Simulation summary

When AgAsS (Pnma) is calculated with HSE, the computed min. direct gap is 0.77 eV and the computed E_g (with SOC) is 0.60 eV.
When LaGa6 (P4/nbm) is calculated with r²SCAN, the heat of formation is -0.41 eV/atom.
When rocksalt tantalum carbide is calculated with GGA-PBEsol, the incompressibility is 346 GPa. In experiments on it, the bulk modulus is 283 GPa (rock salt, single crystal, from measured single-crystal elastic constants).
When germanium diarsenide (Pbam) is calculated with HSE06+D3, the computed energy gap is 1.03 eV. Experimentally, GeAs2 (Pbam) has a band gap of 1.06 eV (orthorhombic GeAs2 type).
We ran r²SCAN on ScCu5 (F-43m) and found that its density ρ is 7.62 g/cm3, its decomposition energy (negative if stable) is -3 meV per atom, its cohesive energy (E_coh) is 4.08 eV/atom and its DOS(E_F) is 0.58 per eV per atom.
We ran r²SCAN on Fe4GeAs3 (Pm) and found that its largest site-resolved magnetic moment is 2.14 μ_B, its net magnetization is 0.00 T, its absolute value of the spin polarization at E_F is 0.00 % and its E(lowest non-FM order) − E(FM) is -68 meV per magnetic atom.
When interstitial H in Mg6In2N (P4/mmm) is calculated with r²SCAN, the change in total magnetic moment of the cell on adding one H atom is 0.00 μ_B.
We ran HSEsol on Tl6MgCl8 (Fm-3m) and found that its computed energy gap is 3.23 eV.
We ran HSE on ordered MgSe0.5S0.5 (P-4m2) and found that its computed energy gap is 3.87 eV.
We ran r²SCAN on ι-Ce7O12 and found that its elastic shear modulus is 59 GPa and its Young's modulus is 157 GPa.
When Y7IrV8O32 (I-4) is calculated with r²SCANh (remark: the magnetic order is undecided), the net magnetic moment μ is 0.08 μB/atom.
We ran r²SCAN on lithium orthotantalate (P2/c) and found that its elastic shear modulus is 62 GPa and its Young's modulus is 153 GPa.
When ordered Mg0.2Hg0.8Te (I-4) is calculated with r²SCAN, the density ρ is 6.94 g/cm3, the decomposition energy (negative if stable) is 10 meV per atom and the cohesive energy (E_coh) is 1.85 eV/atom.
We ran DFT-LDA on AcTe (Fm-3m) and found that its heat of formation is -1.53 eV/atom.
We ran r²SCAN on a SnNbO4(110) slab (C2/c) (remark: perhaps lowered by a distortion) and found that its γ_surf is 0.64 J/m2.
When CuGeAsTe (R3m) is calculated with HSE06+D3, the density ρ is 5.99 g/cm3 and the decomposition energy (negative if stable) is 72 meV per atom.